Computed values

According to rev-vdW-DF2//r2SCAN+rVV10, the reaction Si-H* + SiMe3Cl → Si-SiMe3* + HCl (ligand exchange on a hydrogen-ended surface) on Si(100)-(2×1), with one H on each dimer atom (1.18 nm² cell) (remark: not checked against measurements) has an adsorption energy before reaction (negative if bound) of -0.31 eV, a reaction energy after desorption of the gaseous product, relative to the separated reactants of 0.73 eV, a product-complex energy relative to the separated reactants (products adsorbed, not yet desorbed) of 0.75 eV and an E_des of the gaseous product of -0.02 eV.
According to rev-vdW-DF2//r2SCAN+rVV10, the reaction AsH2C(CH3)3(g) → AsHC(CH3)3* + H* (dissociative adsorption) at the two atoms of one dimer (bare Ge and bare Ge) on otherwise H-covered Ge(001)-2×1 (2.56 nm² cell) (remark: not checked against measurements) has an adsorption energy before reaction (negative if bound) of -1.00 eV and a reaction energy with the separated reactants as the zero of energy, to the product of -1.68 eV.
At the RPBE//r2SCAN+rVV10 level, the etch step (*O)3SiBr + HCl(g) → (*O)3SiCl + HBr(g) (HCl replacing Br) on (101) surface of α-cristobalite SiO2 with a single-silanol density of 4.9 nm⁻² (lateral cell size: 1.63 nm²) (remark: not checked against measurements) shows a reactant adsorption energy (negative if bound) of -0.13 eV, a relative energy of the separated products (separated reactants = 0) of -0.08 eV, an adsorbed product complex energy with respect to the isolated reactants of -0.10 eV and a desorption energy of the gas-phase product of 0.03 eV.
According to r2SCAN+rVV10, the etch step (*N)SiF3 + H2O(g) → *NH + SiF3(OH)(g) (H2O breaking the last Si-N back bond; once the site has reacted with 2 HF; the site also has a dative bond) on β-Si3N4(0001) with 6.0 NH2 and 6.0 NH per nm² (1.50 nm² cell) (remark: not checked against measurements; the reference surface relaxed to a lower form) has an adsorption energy before reaction (negative if bound) of -0.59 eV, a ΔE_r from isolated reactants to desorbed products of -0.21 eV, a final-state energy before desorption, relative to the separated reactants of -1.06 eV and a desorption energy (E_des) of the gas-phase product of 0.84 eV.
According to r2SCAN+rVV10, the reaction SiH4(g) + H* → SiH3* + H2(g) (exchange with a surface group; the two bonds swap partners) at a surface Ge atom next to Ge on H-terminated Si(001)-(2×1) (2.36 nm² simulation cell) (remark: not checked against measurements) has an adsorption energy before reaction (negative if bound) of -0.19 eV, a reaction energy after desorption of the gaseous product, relative to the separated reactants of -0.29 eV, a product-complex energy relative to the separated reactants (products adsorbed, not yet desorbed) of -0.30 eV and an E_des of the gaseous product of 0.02 eV.
According to RPBE//r2SCAN+rVV10, the reaction SiH4(g) + H* → SiH3* + H2(g) (exchange with a surface group; the molecule's Si atom gives one of its own H atoms to the leaving group, and takes the surface's) at a surface C atom at a step's edge on H-covered (0001) surface of the 4H polytype of SiC, with bilayer steps (2.62 nm² simulation cell) (remark: not checked against measurements) has an adsorption energy before reaction (negative if bound) of 0.10 eV, a reaction energy after desorption of the gaseous product, relative to the separated reactants of 0.85 eV, a product-complex energy relative to the separated reactants (products adsorbed, not yet desorbed) of 0.85 eV and an E_des of the gaseous product of 0.00 eV.